When Co(CO)3(NO) adsorbed on clean Co(0001) surface (slab cell with a surface area of 0.84 nm²) is calculated with r²SCAN+rVV10, the shortest carbon–cobalt distance, from the molecule to the surface is 1.91 Å, the shortest nitrogen–cobalt distance, from the molecule to the surface is 1.88 Å, the min. d(Co···Co) between adsorbate and surface is 2.39 Å, the relative lengthening of the molecule's most elongated Co-N bond upon adsorption is 14 % and the Bader charge of the adsorbate is -1.33 e.